Simulation summary

[HSE12s] Ca2In6Mg(10-10) slab (P-3m1), d_slab = 11.1 Å: work function = 3.5 eV
[HISS] AsScSe(001) slab (Pnma), d_slab = 13.6 Å: calculated E_g = 0.8 eV